DFT results

Within r2SCAN+D3(BJ), rhombohedral Zn3CdSe2Te2 [R3m, #160] (uniaxial strain ε = +1.5% along [11-20]) is found to have an average volume per atom of 26.8 Å^3/atom.
Within HSE06, tetragonal GaLuY2N [P4/mmm, #123] (with the lattice vectors of Y2ScGaN) is found to have a theoretical band gap of 0.00 eV.
Within r2SCAN+rVV10, trigonal Zn2Cu2Ca3P4 [P-3m1, #164] ([0001] axis strained by -4.5%, remaining dimensions unchanged) is found to have an E(ε) − E(0) of 14.99 meV atom⁻¹ and a uniaxial stress (tension positive) of -5.955 GPa.
Within r²SCAN, rhombohedral Ag3Pt5 [R-3m, #166] (with the lattice vectors of Pt5Pd3) is found to have a N(E) within ~0.2 eV of EF of 0.634 states/eV per atom.